Calculated properties

Q: What does transition-state theory on RPBE with r2SCAN+rVV10's prefactor give for a single Cu adatom at an A-type step on Cu(111) (remark: the same calculation in r2SCAN+rVV10 missed its lab check on barriers)?
A: The rate per path of hopping along the step's foot (25 °C) is 4.7e+07 s⁻¹, the rate per path of hopping along the step's foot (100 °C) is 4.6e+08 s⁻¹, the rate per path of hopping along the step's foot (250 °C) is 6.1e+09 s⁻¹ and the rate per path of hopping along the step's foot (400 °C) is 2.6e+10 s⁻¹.

Task: estimate the transition-state theory on RPBE with PBEsol's prefactor result for a single Rh adatom at a B step (with a triangular microfacet), with Ni in every second site of its edge, of Rh(111) (remark: the same calculation in r2SCAN+rVV10 missed its lab check on barriers; functionals disagree on its spin; the slab's magnetism may be an artefact; the added element's arrangement is assumed).
Answer: rate per path of hopping along the step's foot (25 °C) 10000 s⁻¹, rate per path of hopping along the step's foot (100 °C) 440000 s⁻¹, rate per path of hopping along the step's foot (250 °C) 3.2e+07 s⁻¹ and rate per path of hopping along the step's foot (400 °C) 3.5e+08 s⁻¹

Q: What does transition-state theory on r2SCAN+rVV10 give for Ir/Ir(111), single adatom at a B-type step with alternating Ir and In edge atoms (remark: this method missed its lab check on barriers; the adatom is metastable, as it's lower once it enters or rearranges the surface; the added element's arrangement is assumed)?
A: The rate per path of hopping along the step's foot (25 °C) is 0.011 s⁻¹, the rate per path of hopping along the step's foot (100 °C) is 8.4 s⁻¹, the rate per path of hopping along the step's foot (250 °C) is 16000 s⁻¹ and the rate per path of hopping along the step's foot (400 °C) is 1e+06 s⁻¹.

Q: What does transition-state theory on RPBE with PBEsol's prefactor give for a single Rh adatom at a B step (with a triangular microfacet) of Ru(0001) (remark: the same calculation in r2SCAN+rVV10 missed its lab check on barriers)?
A: The rate per path of hopping along the step's foot (25 °C) is 5400 s⁻¹, the rate per path of hopping along the step's foot (100 °C) is 260000 s⁻¹, the rate per path of hopping along the step's foot (250 °C) is 2.2e+07 s⁻¹ and the rate per path of hopping along the step's foot (400 °C) is 2.5e+08 s⁻¹.

Task: estimate the transition-state theory on r2SCAN+rVV10 result for a single Ir adatom at a densely packed step edge of Mo(110) (remark: this method missed its lab check on barriers; the slab's magnetism may be an artefact).
Answer: rate per path of hopping along the step's foot (25 °C) 4.6 s⁻¹, rate per path of hopping along the step's foot (100 °C) 990 s⁻¹, rate per path of hopping along the step's foot (250 °C) 460000 s⁻¹ and rate per path of hopping along the step's foot (400 °C) 1.4e+07 s⁻¹